First-principles data

With DFT (PBEsol), we obtain for the (11-20) surface of AuSnBi (P3m1) (4.2 Å film) an average nearest-neighbour interatomic distance of 2.768 angstrom, a film thickness measured between the outermost atomic centers of 2.173 angstrom and a shortest nearest-neighbor distance of 2.741 angstrom.
With hybrid DFT (HSE06), we obtain for the Cd2MgSe3(100) surface (C2/m, no. 12) (11.8 Å thick) an average nearest-neighbour interatomic distance of 2.621 angstrom, a film thickness measured between the outermost atomic centers of 10.77 angstrom and a shortest nearest-neighbor distance of 2.469 angstrom.
Calculations on the ZnNiBe6(11-20) surface (R-3m, no. 166) (7.3 Å thick) with DFT (r2SCAN) yield an average nearest-neighbour interatomic distance of 2.194 angstrom, a film thickness measured between the outermost atomic centers of 6.570 angstrom and a shortest nearest-neighbor distance of 2.148 angstrom.
Calculations on the Al4RhRu3(100) surface (I4/mmm, no. 139) (4.2 Å thick) with DFT (r2SCAN) yield an average nearest-neighbour interatomic distance of 2.530 angstrom, a film thickness measured between the outermost atomic centers of 2.115 angstrom and a shortest nearest-neighbor distance of 2.529 angstrom.
With DFT (PBEsol), we obtain for the SnInAu2(11-20) surface (R3m, no. 160) (7.9 Å thick) an average nearest-neighbour interatomic distance of 2.750 angstrom, a film thickness measured between the outermost atomic centers of 5.404 angstrom and a shortest nearest-neighbor distance of 2.691 angstrom.
With DFT (PBEsol), we obtain for a (111) film of La6In2N (about 12 Å thick (on the ordered crystal's own axes), with Fe for the outermost In) an average nearest-neighbour interatomic distance of 2.629 angstrom, a vertical height h between the lowest and highest atoms of 8.588 angstrom and a substituent–host nearest-neighbor distance in the film of 3.016 angstrom.
Calculations on the MoHfN2(100) surface (Pnma, no. 62) (13.6 Å thick) with DFT (r2SCAN) yield an average nearest-neighbour interatomic distance of 2.105 angstrom, a film thickness measured between the outermost atomic centers of 12.63 angstrom and a shortest nearest-neighbor distance of 1.869 angstrom.
With DFT (r2SCAN), we obtain for the (100) surface of Ti2Co2Cu (P4/mbm) (10.0 Å film) an average nearest-neighbour interatomic distance of 2.429 angstrom, a film thickness measured between the outermost atomic centers of 8.665 angstrom and a shortest nearest-neighbor distance of 2.331 angstrom.